First-principles data

crystal; space group; functional; remark; energy of mixing from Ca3Hg2As4 and Ca3Hg2P4 in the C2/m structure [meV/atom]
Ca3Hg2As3P; Cm; DFT (LDA); doubtful: it includes the strain energy of another functional's geometry; 7.107